KLaTi2O6 [I-42m], (100) surface, 11.1 Å film by DFT (LDA) => valence band maximum below the vacuum level 6.28 eV
InI, nanosheet by DFT (r2SCAN) => valence band maximum below the vacuum level 5.09 eV
ordered InTe0.5Se0.5 [Cm], nanosheet, 1 monolayer by PBE+D3(BJ) (remark: doubtful) => valence band maximum below the vacuum level 5.61 eV
HfO2(100) slab [P42/nmc], t_film = 7.1 Å by revPBE => valence band maximum below the vacuum level 5.67 eV
BiSn2Sb3Te8 [Pm], nanosheet, 1 monolayer by r²SCAN+rVV10 => valence band maximum below the vacuum level 5.03 eV
ordered Ga0.5Al0.5N(100) slab [P-4m2], t_film = 7.9 Å by PBE0@PBE => valence band maximum below the vacuum level 6.86 eV
ZrGeO4 [C2/m], (100) surface, 16.9 Å film by DFT (PBEsol) => valence band maximum below the vacuum level 6.76 eV
ordered SnS1.5Se0.5 [C2/m], nanosheet, 1 monolayer by DFT (LDA) => valence band maximum below the vacuum level 6.34 eV
Mg2PCl [P-6m2], (11-20) surface, 13.4 Å film by DFT (r2SCAN) => valence band maximum below the vacuum level 5.08 eV
MoWTeSe3, nanosheet by rev-vdW-DF2 (remark: doubtful) => valence band maximum below the vacuum level 5.08 eV
B2NP(11-20) slab [R3m], t_film = 8.7 Å by hybrid DFT (HSE06) => valence band maximum below the vacuum level 5.25 eV
RbSbF6 [R-3], (11-20) surface, 7.7 Å film by DFT (PBEsol) => valence band maximum below the vacuum level 9.75 eV
wurtzite HgTe [P63mc], (10-10) surface, 8.0 Å film by DFT (PBEsol) => valence band maximum below the vacuum level 4.91 eV; vs experimental value: HgTe (F-43m): ionisation energy = 5.5 eV (photoelectric threshold)
ordered Sc0.5Ga0.5N(11-20) slab [P3m1], t_film = 8.5 Å by DFT (PBE) => valence band maximum below the vacuum level 4.34 eV
zinc-blende AlP(110) slab, t_film = 7.7 Å by DFT (PBEsol) => valence band maximum below the vacuum level 5.78 eV
rock-salt LiI(110) slab, t_film = 17.0 Å by DFT (PBEsol) => valence band maximum below the vacuum level 5.77 eV; vs experimental value: LiI (Fm-3m): ionisation energy = 7.3 eV (photoemission threshold)